Computed values

1. triclinic SrClF5 (001) surface (P-1, #2): r²SCAN IP 8.45 eV
2. hexagonal zinc telluride (10-12) surface (P6422, #181): r2SCAN+rVV10 IP 5.42 eV; vs expt.: ZnTe (phase not stated): ionisation energy = 5.76 eV (photothreshold)
3. GaNbO4 (C2/m), (001) surface: r2SCAN+rVV10 IP 7.24 eV
4. tetragonal InBP2 (102) surface (I-42d, #122): r2SCAN+rVV10 IP 5.45 eV
5. rhombohedral PbGeF6 (11-20) surface (R-3, #148): r²SCAN IP 9.71 eV
6. tetragonal Cu4TiS4 (001) surface (I-42m, #121): r²SCAN IP 5.80 eV
7. monoclinic ZnInAlO4 (001) surface (P2/m, #10): r²SCAN IP 6.78 eV
8. orthorhombic AgTe (001) surface (Pbca, #61): r2SCAN+rVV10 IP 4.66 eV
9. tetragonal K2CuV2O7 (001) surface (P-421m, #113): r2SCAN+rVV10 IP 4.14 eV
10. rhombohedral Tb4Mn3GeO14 (11-20) surface (R-3m, #166): r2SCAN+rVV10 (remark: 4f levels left out) IP 5.05 eV
11. MgAgSb (F-43m), (110) surface: r²SCAN IP 4.10 eV
12. monoclinic Cs3AlO3 (010) surface (P21/c, #14): r²SCAN IP 2.39 eV
13. MgCdInAsSe2 (R3m), (11-20) surface: r²SCAN IP 5.54 eV
14. Sr2AuSb (Fm-3m), (111) surface: r2SCAN+rVV10 IP 3.00 eV
15. monoclinic CuTeSeI (001) surface (P21/c, #14): r2SCAN+rVV10 IP 5.48 eV
16. tetragonal NaBiSe2 (100) surface (I41/amd, #141): r2SCAN+rVV10 IP 4.96 eV
17. rhombohedral ScSiTe3 (0001) surface (R-3, #148): r²SCAN IP 5.70 eV
18. SiS2F12 (R-3), (0001) surface: r2SCAN+rVV10 IP 7.93 eV
19. Sn2Ge (P42/ncm), (001) surface: r²SCAN IP 4.70 eV
20. Rb2SnTe4 (P21/m), (001) surface: r2SCAN+rVV10 IP 4.37 eV
21. hexagonal barium hafnium sulfide (10-10) surface (P63/mmc, #194): r²SCAN IP 5.26 eV
22. orthorhombic MgAu2O4 (110) surface (C2221, #20): r²SCAN IP 6.16 eV
23. pyrite-type zinc disulfide (100) surface: r²SCAN IP 5.37 eV
24. tetragonal TiTa2O4N2 (110) surface (P42/mnm, #136): r²SCAN IP 7.16 eV
25. triclinic Sc10O6Se9 (233) surface (P-1, #2): r2SCAN+rVV10 IP 4.83 eV
26. rhombohedral Ba2Mg(BO3)2 (0001) surface (R-3m, #166): r²SCAN IP 3.59 eV
27. tetragonal germanium ditelluride (112) surface (I41/acd, #142): r²SCAN IP 5.31 eV
28. monoclinic ZnSi2PN5 (10-1) surface (P21, #4): r²SCAN IP 5.90 eV
29. orthorhombic MgAl3SiP5 (011) surface (C222, #21): r2SCAN+rVV10 IP 5.65 eV
30. ZnSc2S4 thiospinel (100) surface: r²SCAN IP 6.17 eV
31. rhombohedral ZnPdO3 (11-20) surface (R3c, #161): r2SCAN+rVV10 IP 6.73 eV
32. orthorhombic La2MgO4 (100) surface (Cmce, #64): r²SCAN IP 5.50 eV